## a free-standing (110) film of 8 cation layers cut from monoclinic (P21/c) HfO2, with 1 H2O taken up on each face per 38 Å² cell
r2SCAN+rVV10 results
remark: this method missed its lab check
γ_surf (mean of both faces, relative to the crystal and free H2O at 0 K): 1.00 J m-2
average adsorption energy E_ads per H2O molecule, referenced to the clean slab (negative if favourable): -2.130 eV